First-principles data

formula & case & functional & remark & result \\
\hline
Ruddlesden-Popper Sr2TiO4 with 4 Ca for Sr in 4 formula units & lowest arrangement found, stress-free, space group P-421m, the ideal Ruddlesden-Popper cell's axes a ≤ b, single domain at 0 K and fixed strain & r2SCAN+rVV10 with PBEsol's Born charges and ε∞ & this method missed its lab check & permittivity between fields of ±1 MV/cm (along b) 62.3; polarization induced by 1 MV/cm (along b) 5.42 μC/cm²; energy density stored at 1 MV/cm (along b) 2.66 J/cm³ \\
anatase TiO2:Ga,H (2 Ga replacing Ti, 2 interstitial H, 8-formula-unit cell) & lowest-energy configuration found, relaxed to zero stress, space group P21, parent anatase axes with a ≤ b, single domain at 0 K and constant strain & DFT (PBEsol) & the same calculation in r2SCAN+rVV10 missed its lab check & permittivity between fields of ±1 MV/cm (along b) 44.8; polarization induced by 1 MV/cm (along b, in the stiffer sense) 3.82 μC/cm²; energy density stored at 1 MV/cm (along b, in the stiffer sense) 1.88 J/cm³; polarization induced by 1 MV/cm (along b, in the softer sense) 3.94 μC/cm²; energy density stored at 1 MV/cm (along b, in the softer sense) 1.96 J/cm³ \\